{"compound": "gas-phase reaction MoCl5 + SiH3OH → Mo(OSiH3)Cl4 + HCl", "system": "second reactant: a molecular model of a lone silanol, in its smallest model; surface modeled: silica", "method": "transition-state theory with Eckart tunneling on PBE0-D3(BJ)//ωB97X-D3(BJ)", "remark": "not checked against measurements", "log10 of the rate constant in cm³ molecule⁻¹ s⁻¹ (100 °C, high-pressure limit)": -15.9, "log10 of the rate constant in cm³ molecule⁻¹ s⁻¹ (200 °C, high-pressure limit)": -15.7, "log10 of the rate constant in cm³ molecule⁻¹ s⁻¹ (300 °C, high-pressure limit)": -15.6, "log10 of the rate constant in cm³ molecule⁻¹ s⁻¹ (400 °C, high-pressure limit)": -15.4}
{"compound": "wurtzite GaN with Mg on 25% of the cation sites and Mo on 8.33% of the cation sites", "system": "stress-free, one quasi-random Ga32Mg12Mo4N48 cell", "method": "r2SCAN+rVV10", "mean internal parameter u": 0.3793}
{"compound": "In-Zn-O in the amorphous phase (In:Zn at. ratio 5:1)", "system": "Zn atom (bonded to 4 O at 1.94 to 2.04 Å), defect-free quenched configuration #5", "method": "DFT (r2SCAN)", "remark": "such values missed their lab check; a learned potential made the glass; the sign means little, as η is near 1", "quadrupole coupling C_Q of ⁶⁷Zn [MHz]": 14.9, "field-gradient asymmetry η": 0.96}
{"compound": "C on O's site near the interface of amorphous Al2O3 on bixbyite In2O3(001)", "system": "6.2 Å into the bixbyite In2O3 from interface 1", "method": "TASK", "remark": "one site in one model; a metastable level in HSE06; the defect moves or rebonds away from this site; includes a wider rearrangement of the stack; an unsure charge correction; its depth differs with its charge; the same calculation in HSE06 missed its lab check", "transition level above valence band of bixbyite In2O3 (+6/+5) [eV]": 2.66}